{"compound": "CuCo", "space_group": "R-3m, no. 166", "system": "under 10 GPa", "method": "RPA@PBEsol", "remark": "doubtful: it includes the strain energy of another functional's geometry", "ΔH relative to P-3m1 [meV atom⁻¹]": 98.04}